First-principles data

DFT (LDA) gives antipolar o-ZrO2 (Pbca) with 3.12% of cation sites occupied by Mg and 3.12% by W (stress-free, one quasi-random Zr30MgWO64 cell) (remark: not checked against measurements) an energy relative to the polar orthorhombic Pca2_1 phase of -13.7 meV per formula unit.
DD-RSH-CAM gives interstitial Co in alpha-SnO (space group P4/nmm) (remark: an unsure finite-size correction; a lower state may be missing; less sure for a partly filled d or f shell; a charge may not be stable; the host's gap may be too wide; this method missed its lab check) an ε(2+/+) − Ev of 0.13 eV.
r²SCAN on HSE06 geometries gives La on Hf's site next to W on Hf's site in monoclinic HfO2 (space group P21/c) (charge +2, spin 1/2, about C1 symmetry, nucleus: O with 3 Hf at 2.04 to 2.14 Å, 2.83 Å from the atom with the most spin) (remark: in a test radical the isotropic part was over 25% off the all-electron value) an isotropic hyperfine parameter a for ¹⁷O of -3.78 MHz and an anisotropic part b of the ¹⁷O hyperfine interaction (A∥ = a_iso + 2b) of -3.63 MHz.
optB88-vdW//rev-vdW-DF2 predicts that the reaction SiH4* → SiH3* + H* on Si-terminated tetragonal WSi2(112) precovered with 6.4 Br per nm² (1.24 nm² cell) (remark: the same calculation in rev-vdW-DF2 missed its lab check on clean surfaces' barriers; the layer has a lower arrangement that the search missed; the surface itself rearranges; it binds differently on the clean surface) has a transition-state energy relative to that on the clean surface, both referenced to the gas phase of 0.26 eV.
DFT (PBEsol) predicts that the band of the bend of NH bonded to two Si (the highest in wavenumber of 3 such; one mode per cell) at the reacting site before the step N-HfCl3* + NH3 → N-HfCl2(NH2)* + HCl (earlier: HfCl4 binds at N-H and loses Cl as HCl) on β-Si3N4(0001) with 6.0 NH2/nm² and 6.0 NH/nm² (1.5 nm² cell) (remark: such values missed their lab check in r2SCAN+rVV10) has a harm. freq. of 1187 cm-1.
HSE06 on r²SCAN geometries predicts that an In atom (bonded to 6 O at 2.12 to 2.30 Å) in amorphous multicomponent oxide with In, Ga and Zn cations in a mole ratio of 3:1:1 (defect-free, quenched sample 7) (remark: such values missed their lab check, which had only other elements; a learned potential made the glass) has a ¹¹⁵In nuclear quadrupole coupling constant (C_Q) of 235 MHz.
optB88-vdW on rev-vdW-DF2 geometries gives an ordered monolayer of the sulfonic acid C12H26O3S (R-SO3H → RSO3* + H*, R = dodecyl, H* on a surface anion) on bare rutile SnO2(110) (remark: this kind of calculation missed its lab check; sensitive to the slab's thickness; at one density or more, not every molecule is bonded to the surface) a packing density with the lowest energy per molecule among 2.33, 3.11 and 4.66 of 2.33 molecules/nm².
RPBE on r²SCAN geometries gives an Be atom inserted into amorphous Ru50Ti50 (relaxed from the largest voids, mean over sites) (remark: the same calculation in r2SCAN missed its lab check; a learned potential made the glass; the glass settled further at some sites; single hops understate the barrier to diffusion) a minimum single-hop barrier of 0.77 eV.
rev-vdW-DF2 predicts that the band of the symmetric Ti-N stretch of N bonded to two C and Ti (one mode per cell) at the reacting site after the step Ti(NMe2)4 → Ti(NMe2)3* + NMe2* on p(2×2)-O on Ru(0001) at a quarter monolayer in hcp hollows (1.0 nm² cell) (remark: the product may have lower forms) has a ⟨d⟩ of the stretching bonds of 1.940 Å.
r²SCAN with HSE06 band edges predicts that Ag on Be's site in wurtzite BeO (space group P63mc) (remark: this method missed its lab check on levels) has an E_ZPL (electron capture, initial charge 0) of 6.41 eV, a relaxation energy for electron capture in charge state 0 of 1.08 eV, a ⟨ħω⟩ (e⁻ capture, initial q = 0) of 97 meV, a lower bound on the Huang–Rhys factor S for electron capture in charge state 0 of 11.2, a classical barrier for electron capture by multiphonon emission at a center of charge 0 of 6.54 eV and an emission FWHM at 300 K for electron capture in charge state 0 of 0.78 eV.
DFT (PBEsol) gives the band of the O-H stretch of weakly hydrogen-bonded OH bonded to Al (one mode per cell) at the reacting site after the step O-H* + MoO2Cl2 → O-MoO2Cl* + HCl on saturated AlN(10-10) with one Al–OH bond per topmost Al and one N–H bond per topmost N (0.9 nm² cell) (remark: the product may have lower forms) a ⟨d⟩ of the stretching bonds of 0.975 Å.
r²SCAN ΔSCF on HSE06+D3(BJ) geometries gives an O atom (bonded to 3 Hf at 1.97 to 2.20 Å; 5.0 Å from the defect's centre; 3.3 Å into the amorphous HfO2 from the interface) at a Se vacancy with added 2 F (charge -2; 1.2 Å into the monolayer WSe2 from the interface) in a stack of non-crystalline HfO2 on top of a single WSe2 monolayer (remark: atoms' shifts narrowly missed their lab check; one small model of the interface) an O 1s chemical shift from the average binding energy in the bulk-like region of the amorphous HfO2 in the absence of the defect of -0.20 eV.
rev-vdW-DF2 gives an ordered monolayer of the sulfonic acid C8H18O3S (R-SO3H → RSO3* + ½ H2, R = octyl) on clean Ta(110) (3.72 molecules per nm², 2 per cell) (remark: this kind of calculation missed its lab check; such tilts were far too large) an average chain tilt angle with respect to the surface normal of 47.5 degrees.
ωB97M-V//ωB97X-D3(BJ) predicts that the post-reactive complex in the gas-phase abstraction reaction of O atoms with Zn(C2H5)2 to give Zn(C2H4)(C2H5) and OH (triplet) (remark: not checked against measurements) has an enthalpy at 298 K with respect to the infinitely separated reactants of -202.7 kJ mol⁻¹.
hybrid DFT (HSE06) gives the complex formed by Fe replacing Ga and Ca replacing Ga in GaN (gallium nitride) (in its lowest form at each charge) (remark: not checked against measurements) an ε(0/-) − Ev of 0.78 eV, a linear pressure coefficient of ε(0/-1) − E_VBM of 9 meV/GPa and a pressure coefficient of EC − ε(0/-1) of 29 meV/GPa.
TASK predicts that an O vacancy with 2 N in place of 2 O beside it near the interface of orthorhombic HfO2(100) on amorphous SiO2 (0.3 Å into the orthorhombic HfO2 from interface 1) (remark: one site in one model; a metastable level in HSE06; the defect moves or rebonds away from this site; includes a wider rearrangement of the stack; the same calculation in HSE06 missed its lab check) has a thermodynamic transition level (+2/+1) with respect to the valence band maximum of orthorhombic HfO2 of 1.03 eV, a thermodynamic transition level (+1/0) with respect to the valence band maximum of orthorhombic HfO2 of 0.97 eV, a thermodynamic transition level (0/-1) with respect to the valence band maximum of orthorhombic HfO2 of 5.43 eV and a thermodynamic transition level (-1/-2) with respect to the valence band maximum of orthorhombic HfO2 of 3.84 eV.
DD-r²SCAN predicts that the complex formed by a vacancy on the O sublattice and C replacing Al in corundum (alumina) (net spin 0 μB at charge +1 and 1 μB at charge 0, in a metastable form at charge +1) (remark: it has rearranged away from the named sites; one charge is never the lowest (negative U); such values missed their lab check) has an emission FWHM at 0 K for electron capture in charge state +1 of 0.89 eV and a free-to-bound emission linewidth at 0 K (hole capture in charge state 0) of 0.87 eV.
DFT (r2SCAN) predicts that an In atom (bonded to 4 O and 1 H; to 5 O without the defect; 2.39 Å from the defect) at an O vacancy holding two H (charge +2; as one H on metal and a hydroxyl; the missing O was bonded to 4 In; nearest metals In at 2.0 Å, In at 2.3 Å, In at 2.4 Å, In at 2.9 Å and In at 4.0 Å) in amorphous In2O3 (a-In2O3) (remark: not checked against measurements; a learned potential made the glass; without the cell's charged background, about 0.2 eV higher per unit of positive charge; with the core hole its sign may differ) has an In 1s XPS binding energy shift (initial-state approximation) referenced to the mean of all In sites in the defect-free film of 0.39 eV and an In 1s binding energy shift in the initial-state approximation, relative to the same atom without the defect of 0.51 eV.
hybrid DFT (HSE06) gives the complex formed by Ga replacing Si and Cl replacing C in 4H-silicon carbide (in its lowest form at each charge) (remark: not checked against measurements) an ε(+/0) − Ev of 2.44 eV, a linear pressure coefficient of ε(+1/0) − E_VBM of 5 meV/GPa and a pressure coefficient of EC − ε(+1/0) of -3 meV/GPa.
DFT (r2SCAN) gives an O atom (bonded to 1 In and 3 Zn; 3.29 Å from the defect) at an O vacancy holding one H (charge +1; as H on metal; the missing O was bonded to 2 In and 2 Zn; nearest metals Zn at 1.7 Å, In at 2.2 Å, In at 2.5 Å, Zn at 2.7 Å and Ga at 3.2 Å) in amorphous multicomponent oxide with In, Ga and Zn cations in a mole ratio of 1:1:2 (remark: not checked against measurements; a learned potential made the glass; without the cell's charged background, about 0.2 eV higher per unit of positive charge; with the core hole its sign may differ) an O 1s XPS binding energy shift (initial-state approximation) referenced to the mean of all O sites in the defect-free film of 0.05 eV and an O 1s binding energy shift in the initial-state approximation, relative to the same atom without the defect of -0.11 eV.
PBEsol + defect scattering theory predicts that F in an interstitial position in AlCu (space group C2/m, no. 12) (having pushed one Cu off its site, cell with β = 125°) (remark: not checked against measurements; less reliable, as a host atom has left its site) has a Δρ0,avg/c in the dilute limit of 13.6 μΩ cm per at.%.
transition-state theory on r²SCAN+rVV10 with PBEsol's prefactor predicts that the Rh monomer at an A step (square microfacet) on Hf(0001) (remark: this method missed its lab check on barriers; the slab's magnetism may be an artefact) has a terrace site-to-site jump frequency per path at 25 °C of 2.6e+06 s⁻¹, a terrace site-to-site jump frequency per path at 100 °C of 4.3e+07 s⁻¹, a terrace site-to-site jump frequency per path at 250 °C of 1.1e+09 s⁻¹ and a terrace site-to-site jump frequency per path at 400 °C of 6.4e+09 s⁻¹.
r²SCAN on r²SCAN+rVV10 geometries gives a surface Si atom (bonded to 4 Ni and Si, and to Si of the adsorbate; 0.1 Å above the adsorbate-free surface's top heavy atom) beside intact adsorbed SiI4 on clean (010) face of orthorhombic NiSi (Pnma, shortest axis b) (coverage 0.89 per nm²) (remark: the thin slab distorts; the surface is metastable, as it has a lower form; partly dissociated, with a bond stretched by over 18%; at best metastable, as a reacted form is lower) a net Bader charge of the silicon atom in the ground state of 0.38 e and a Bader charge of Si with the core hole (hole charge included) of -0.57 e.
dielectric-dependent r²SCAN hybrid on r²SCAN geometries gives Au on B's site at the As core of the 90° Shockley partial in BAs (space group F-43m) (Burgers vector 1/6⟨112⟩, line along ⟨110⟩, glide plane (111), core structure: glide set, with the double-period reconstruction, one defect per 13.5 Å of line) (remark: the same calculation in r2SCAN missed its lab check in Si; the core shifts or is rebuilt, so it depends on the defects' spacing; includes the potential of a charged line, which depends on the cell) a binding energy of the defect to the dislocation, positive for attraction, Fermi level 46% of the way from VBM to CBM, charge state -2 at the core vs -1 in the bulk of 3.56 eV.